Task: estimate the rev-vdW-DF2 result for an interstitial H atom beneath the Mo(111) surface (least tightly bound of 8 adsorbed H per cell (15.5 per nm²), incorporated at its most favorable site 2.15 to 4.3 Å into the slab, with the others kept on the surface).
Answer: H vib. freq. (fixed host, min. of 3 modes) 1038 cm⁻¹, wavenumber ν̃ of the second highest of three localised hydrogen vibrations in a static lattice 1459 cm⁻¹ and largest of the three hydrogen vibration frequencies in the rigid-lattice approximation 1511 cm⁻¹

Q: What does r2SCAN+rVV10//rev-vdW-DF2 give for the MoSi2(110) surface step SiI4(a) → SiI3(a) + I(a) (tetragonal phase, Mo/Si-terminated) (remark: not checked against measurements)?
A: The surface reaction energy ΔE, each adsorbate in its own cell is -0.88 eV.

Q: What does hybrid DFT (HSE06) give for diffusion of interstitial manganese in zircon-type ZrSiO4 (path: the lowest for long-range travel along one line, charge +3) (remark: the supercell may bias an open shell's anisotropy; not checked against measurements)?
A: The rate of change of the diffusion barrier with equibiaxial tensile strain in the (001) plane is -48 meV/% and the strain derivative of the migration barrier for uniaxial stress along [100] (tensile strain positive) is -23 meV/%.

Q: What does DFT (PBEsol) give for the band of the Al-O stretch of OH bonded to two Al and Hf (one mode per cell) at the reacting site before the step O-HfCl3* + H2O → O-HfCl2(OH)* + HCl (earlier: HfCl4 binds at O-H and loses Cl as HCl) on hydroxyl-terminated α-Al2O3(0001) (15.3 μ-OH/nm²) (1.4 nm² supercell) (remark: not checked against measurements; less sure, as it couples to atoms that were held; rough, from few k-points)?
A: The integrated IR absorption intensity per cell, summed over both in-plane polarisations is 280 km/mol.

Task: estimate the transition-state theory on PBEsol with r2SCAN+rVV10's prefactor result for an Os adatom on Rh(100) (remark: the same calculation in r2SCAN+rVV10 missed its lab check on barriers; the prefactor is assumed, and may be tenfold off).
Answer: exchange rate per path with a surface atom at 25 °C 1.9 s⁻¹, exchange rate per path with a surface atom at 100 °C 510 s⁻¹, exchange rate per path with a surface atom at 250 °C 310000 s⁻¹ and exchange rate per path with a surface atom at 400 °C 1.1e+07 s⁻¹

Q: What does PBEsol ΔSCF on r2SCAN geometries give for a nearest-neighbor Al_Zr–Y_Hf pair in ordered Hf0.5Zr0.5O2 [Pc, No. 7] (polar orthorhombic phase, Hf and Zr in alternate (001) planes, charge 0, atom: Al with 6 O at 1.84 to 2.08 Å, part of the defect) (remark: such values missed their lab check, which had only other elements)?
A: The Al 2p core-level binding energy shift relative to substitutional Al on the Hf site in charge state -1 is 0.14 eV.

Q: What does DFT (r2SCAN) give for a nearest-neighbor C_i–V_Ru pair in ruthenium monosilicide [Pm-3m, No. 221]?
A: The defect relaxation volume (216-site supercell) is 4.6 Å^3, the separation between the defect atom and its nearest Si neighbour is 1.76 Å, the distance from the C defect atom to the center of the vacant site is 2.07 Å and the net atomic charge of the C defect atom from Bader analysis is -2.07 e.

Task: estimate the DFT (r2SCAN) result for the recoil ejection of InF from the surface of a-InGaZnO4 dosed with 7.7 HF per nm², starting from the bare surface (kick along the outward surface normal applied to InF as a unit, 3 In-O and 2 In-F surface bonds, In 1.80 Å beneath the topmost atom, 1.16 nm² supercell, T = 0 K) (remark: not checked against measurements; a learned potential made the glass).
Answer: single-point removal energy of neutral InF with no geometry optimization 9.38 eV

Task: estimate the ωB97M-V/SMD//B3LYP-D4 result for the intermediate in the aqueous cleavage of the Ge-Ge bond of GeH2(GeH3)-GeH3 (a cluster model of germanium) by OH⁻ (1 further explicit water, etchant at 1 mol/L, direct path with no adduct; at this point: with the bond broken and a new group on the center).
Answer: IAO atomic charge at the Ge centre 0.68 e, IAO atomic charge on the departing Ge atom -0.41 e and bond order (Wiberg) of the new Ge–O linkage 0.73

Task: estimate the r2SCAN+rVV10 result for the reaction Ga* + F* + H2(g) → GaH* + HF(g) at a top Ga atom (originally bonded to 5 F) on fivefold site of GaF3(01-12) (surface unit cell of 2.01 nm²) (remark: not checked against measurements; a state may be metastable).
Answer: energy of reaction for ligand uptake 1.38 eV

Task: estimate the PBEsol on r2SCAN geometries result for Bi migration by the vacancy mechanism in ZrN [Fm-3m] (on Zr's site, paired with a vacancy of Zr) (remark: the same calculation in r2SCAN missed its lab check).
Answer: Q at fixed vacancy concentration 4.08 eV

Task: estimate the r2SCAN on HSE06 geometries result for the Cd_Si defect in zinc-blende Si0.5Ge0.5 [F-43m, No. 216] (ordered alloy, charge state 0, S = 1, approximate C3v symmetry) (remark: the ground state is unsure; probably depends on the cell's size).
Answer: net unpaired spin on all cadmium atoms combined 0.17 electrons, net unpaired spin on all germanium atoms combined 1.22 electrons and net unpaired spin on all silicon atoms combined 0.61 electrons

Task: estimate the B2GP-PLYP-D3(BJ)//ωB97X-D3(BJ) result for the gas-phase dissociative electron attachment e⁻ + La(NH2)(OiPr)2 → La(OiPr)2⁻ + NH2 (remark: not checked against measurements).
Answer: minimum energy thermochemically required for the reaction at 0 K 3.13 eV

Q: What does G0W0@ωB97X-D3(BJ)//ωB97X-D3(BJ) give for gaseous OsOCl3 (name: trichlorooxoosmium) (remark: not checked against measurements)?
A: The electron binding energy of occupied level 7, numbered downward from the highest with degenerate levels taken together is 13.4 eV, the electron binding energy of occupied level 8, numbered downward from the highest with degenerate levels taken together is 14.0 eV, the electron binding energy of occupied level 9, numbered downward from the highest with degenerate levels taken together is 14.3 eV, the electron binding energy of occupied level 10, numbered downward from the highest with degenerate levels taken together is 14.5 eV, the electron binding energy of occupied level 11, numbered downward from the highest with degenerate levels taken together is 14.8 eV and the electron binding energy of occupied level 12, numbered downward from the highest with degenerate levels taken together is 15.0 eV.

Q: What does r2SCAN ΔSCF on r2SCAN+rVV10 geometries give for a C atom (bonded to 3 H and C) of intact adsorbed EtOH on amorphous Si3N4 (F: 4.3 nm⁻², NH: 4.3 nm⁻²) (coverage 0.86 × 10¹⁴ cm⁻²) (remark: its lab check passed, but had no case like this; one small patch, and a learned potential made the glass; the surface is metastable, as it has a lower form)?
A: The C 1s BE (vs. E_vac of the adsorbate-free surface, one-point calibration to experiment) is 290.77 eV.

Q: What does binary-encounter-Bethe (BEB) theory on G0W0 levels//ωB97X-D3(BJ) give for gaseous HfCp(OH) (name: (cyclopentadienyl)(hydroxo)hafnium) (remark: not checked against measurements; spin-contaminated)?
A: The total electron ionization (EI) cross-section maximum is 20.3 Å² and the peak position of the electron-impact ionization cross section is 66 eV.